Computed values

Calculations on the reaction N2O* → NO* + N* on Ir(111) precovered with 1.9 (EtCp) per nm² (1.61 nm² cell) with rev-vdW-DF2 yield a d(N–N) at the saddle point for the bond being cleaved of 1.94 angstrom, a magnitude of the imaginary frequency at the transition state in the rigid-slab approximation of 358 cm^-1, a total net Bader charge of the adsorbed species in the TS geometry of -0.89 e and a ZPE correction to Ea,fwd of -0.04 eV.